Simulation summary

compound; case; method; remark; result
bare TaN(100) (cubic, distorted); "reaction Ru(chd)(CO)3 → RuC9H8O3* (in which its C bonds to the surface's N; Ru(chd)(CO)3 = tricarbonyl(1,3-cyclohexadiene)ruthenium), 1.54 nm² cell"; r2SCAN+rVV10; "this method missed its lab check on barriers; a structure isn't fully relaxed; the ideal slab's distortion is peculiar to this cell"; "activation barrier (from the adsorbed state) 1.21 eV; transition-state energy (relative to the separated reactants) -2.07 eV"
Si0.5Ge0.5(100) with Si-OH and Ge-H on every dimer, zigzagging between the two sides of the row; "reaction O-[C3H9Si]* + MoO2Cl2 → O-MoOCl2(O[C3H9Si])* at a full inhibitor layer of (dimethylamino)trimethylsilane (bound by SiMe3(NMe2) + H* → SiC3H9* + C2H7N; 3.3 per nm²), 1.22 nm² cell"; r2SCAN+rVV10; "not checked against measurements; one random arrangement of the alloy"; reaction energy (from the separated reactants to the adsorbed products) 0.69 eV
amorphous HfO2 with 6.7 OH per 100 Å² of surface; reaction O-H* + Si2H6 → O-SiH2(SiH3)* + H2, 1.19 nm² cell; rev-vdW-DF2//r2SCAN+rVV10; "not checked against measurements; one patch of a glass that a learned potential made"; "reaction energy (from the separated reactants to the adsorbed products) -0.53 eV; reaction energy (from the separated reactants to the separated products) -0.44 eV; desorption energy of the gaseous product 0.09 eV"
amorphous Si3N4 film surface with NH2 and NH site densities of 4.3 and 4.3 nm⁻², respectively; "reaction N-H* + Hf(NMe2)4 → N-Hf(NMe2)3* + HNMe2 (Hf(NMe2)4 = tetrakis(dimethylamido)hafnium) at a full inhibitor layer of pinacolborane (bound by HBpin + H* → BC6H12O2* + H2; 1.7 per nm²), 1.16 nm² cell"; optB88-vdW//r2SCAN+rVV10; "not checked against measurements; its edge-sharing tetrahedra may be unusually reactive; one patch of a glass that a learned potential made; the slab has a lower form"; "transition-state energy (relative to the separated reactants) 0.33 eV; activation barrier (from the adsorbed state) 1.51 eV; shift of the transition-state energy by the inhibitor (inhibited less uninhibited surface, each at its best site) 1.27 eV; reaction energy (from the separated reactants to the adsorbed products) 0.24 eV; reaction energy (from the separated reactants to the separated products) 0.84 eV"
uncovered TiN(100) compared with amorphous SiO2 having an OH density of 4.1 nm⁻²; initial uptake of bis(1-dimethylamino-2-propoxo)copper with no inhibitor, precursor at 10 Pa; transition-state theory on rev-vdW-DF2//r2SCAN+rVV10 (no better than guessing on published processes); "this method missed its lab check on sticking probabilities; first steps on ideal surfaces, not a film's selectivity; one patch of a glass that a learned potential made; the slab has a lower form; this approach missed its lab check on selectivity; uptake on TiN(100) may be too high"; "log10 of the uptake rate on TiN(100) over that on SiO2 (150 °C) 0.0; log10 of the uptake rate on TiN(100) over that on SiO2 (250 °C) 0.0; log10 of the uptake rate on TiN(100) over that on SiO2 (350 °C) 0.0"
Co(0001), with a full layer of H in fcc hollows; reaction Mo(CO)6 → Mo(CO)5* + CO*, 0.84 nm² cell; r2SCAN+rVV10; -; "Mo-C distance at the transition state (a bond that the reaction breaks) 2.22 Å; lower bound on the transition state's imaginary frequency 114 cm-1; zero-point correction to the transition-state energy (relative to the separated reactants) 0.02 eV"
amorphous Al2O3 with 7.2 OH per nm²; "reaction O-H* + AlMe2(OiPr) → O-AlMe2* + iPrOH (AlMe2(OiPr) = isopropoxodimethylaluminium) at a full inhibitor layer of (dimethylamino)trimethylsilane (bound by SiMe3(NMe2) + H* → SiC3H9* + C2H7N; 2.7 per nm²), 1.11 nm² cell, gas at 10 Pa"; transition-state theory on ωB97M-V//r2SCAN+rVV10; "not checked against measurements; one patch of a glass that a learned potential made; the slab has a lower form; the top may be a constrained point on the way into the layer; with estimated vibrations"; "Arrhenius activation energy of the reaction from the adsorbed state (250 °C) 1.09 eV; log10 of the rate constant of the reaction from the adsorbed state in s⁻¹ (250 °C) 2.5; log10 of the reverse rate constant in s⁻¹ (250 °C) 1.9; log10 of the reaction probability per collision (250 °C) -5.6"
hydroxylated rutile-type SnO2(110) with 4.7 μ1-OH and 4.7 μ2-OH per nm²; "reaction O-H* + Hf(NMe2)4 → O-Hf(NMe2)3* + HNMe2 (Hf(NMe2)4 = tetrakis(dimethylamido)hafnium) at a full inhibitor layer of (dimethylamino)trimethylsilane (bound by SiMe3(NMe2) + H* → SiC3H9* + C2H7N; 2.3 per nm²), 1.29 nm² cell, gas at 10 Pa"; transition-state theory on r2SCAN+rVV10; "not checked against measurements; a product has no bond to the surface, and might desorb; a surface atom is drawn up, over an unknown barrier; from a constrained structure, not a true saddle; may be too low, as electrons probably enter the slab's coarsely sampled conduction band; sensitive to the slab's thickness; with estimated vibrations"; "log10 of the net rate per site in s⁻¹, ignoring competing reactions (250 °C) -21.9; log10 of the net rate per site in s⁻¹, ignoring competing reactions (350 °C) -19.2"
clean (001) surface of C54-type TiSi2; "reaction C5H4N* + H2 → pyridine + H* at a full inhibitor layer of pyridine (bound by pyridine → C5H4N* + H*; 3.8 per nm²), 1.57 nm² cell"; r2SCAN+rVV10; "this method missed its lab check on layers' densities and losses; the slab has a lower form"; reaction energy (from the separated reactants to the separated products, with the surface annealed) 1.34 eV
hydroxylated monoclinic ZrO2(-111), with 4.5 bridging OH per nm²; "reaction Zr(NMe2)4 → Zr(NMe2)3* + NMe2* (Zr(NMe2)4 = tetrakis(dimethylamido)zirconium) at a full inhibitor layer of aniline (bound by aniline + OH* → C6H6N* + H2O; 2.3 per nm²), less one molecule per cell,, 1.33 nm² cell"; HSE06-D3(BJ)//r2SCAN+rVV10; "not checked against measurements; other bonds change too"; reaction energy (from the separated reactants to the adsorbed products) -2.79 eV
AlN(0001), with NH2 on three in four of the top Al atoms and NH3 on the rest, carrying the product of N-H* + MoOCl4 → N-MoOCl3* + HCl; reaction MoOCl3* + H2 → MoHOCl2* + HCl, 1.00 nm² cell, gas at 10 Pa; transition-state theory on rev-vdW-DF2//r2SCAN+rVV10; "not checked against measurements; the polar slab has an unscreened field; the precursor's own reaction is doubtful"; "log10 of the net rate per site in s⁻¹, ignoring competing reactions (150 °C) -7.5; log10 of the net rate per site in s⁻¹, ignoring competing reactions (250 °C) -5.5; log10 of the net rate per site in s⁻¹, ignoring competing reactions (350 °C) -4.1; log10 of the net rate per site in s⁻¹, ignoring competing reactions (450 °C) -3.1"
α-cristobalite SiO2(101) surface with a single-silanol density of 4.9 nm⁻²; tetrakis(ethylmethylamido)hafnium adsorbed, 1.63 nm² cell; transition-state theory on ωB97M-V//r2SCAN+rVV10; not checked against measurements; "Arrhenius activation energy of molecular desorption (250 °C) 1.02 eV; log10 of the rate constant of molecular desorption in s⁻¹ (150 °C) 7.9; log10 of the rate constant of molecular desorption in s⁻¹ (250 °C) 10.3; log10 of the rate constant of molecular desorption in s⁻¹ (350 °C) 11.8; log10 of the rate constant of molecular desorption in s⁻¹ (450 °C) 12.9"